We ran GAM on hexagonal Cu1 Ni1 P2 Sr2 (space group P-6m2) and found that its density of states within about 0.2 eV of the Fermi level is 0.413 states/eV per atom. We ran GW (G0W0 from HSE06) on CsCl-type calcium telluride and found that its calculated smallest direct gap is 0.924 eV. When triclinic Ga1 O1 P1 S3 (space group P1) (-2.4% axial strain in the [001] direction) is calculated with r²SCAN, the longest distance from S to its first shell of neighbours is 2.284 Å and the mean transverse strain is 0.449 %. We ran HSE06 on In2Ge2ScGaTe6 (space group C2) and found that its density of states within about 0.4 eV of the Fermi level is 0.241 states/eV per atom. We ran PBEsol on tetragonal As1 Ca2 K2 P1 (space group P-4m2) and found that its lowest optical phonon at the zone centre (negative if imaginary) is 69.71 cm⁻¹, its mean electronic relative permittivity is 5.901 and its long-wavelength refractive index (mean over directions) is 2.429. We ran PBEsol on rhombohedral Al3 As1 In1 Sb3 (space group R3m) (remark: doubtful) and found that its lattice thermal conductivity along the c axis at 300 K is 5.990 W/(m K). We ran rMS-RPBEl on orthorhombic Al2 N1 P1 (space group Pmn21) ((001) plane strained biaxially by +3%) and found that its volume is 15.6 Å³/atom. We ran MACE-MPA-0 (machine-learned potential) on monoclinic Hg3 Mg1 S2 Se1 Te1 (space group Cm) and found that its transverse speed of sound in a polycrystal is 1.438 km/s and its elastic Debye temperature is 155.7 K. We ran r2SCAN+rVV10 on trigonal Cr1 F6 Ge1 In1 (space group P3) (under uniaxial strain of +1.5% in the [11-20] direction, other dimensions fixed) and found that its largest spin moment on one atom is 2.515 μB. We ran GAM on Ti2RhPt (space group P4/mmm) and found that its volume is 15.4 Å³/atom. We ran HSE06 on orthorhombic La2 Ni1 Sb1 (space group Amm2) and found that its lowest optical phonon at the zone centre (negative if imaginary) is 50.94 cm⁻¹. When rhombohedral Al4 As7 In3 (space group R3m) is calculated with PET-OMat-S (machine-learned potential) (remark: without LO-TO splitting), the highest zone-center phonon is 358 cm-1.